Computed values

[r2SCAN+rVV10] Ba2CdS2I2 [I4/mmm]: n-type DOS effective mass = 0.36 m_0, effective density of states in the conduction band at 300 K = 5.4e+18 per cm³, energy separation to the next conduction band = 1.39 eV, hole effective mass mp* = 0.36 m_0, effective hole mass for density of states calculations = 1.1 m_0, effective density of states in the valence band at 300 K = 2.9e+19 per cm³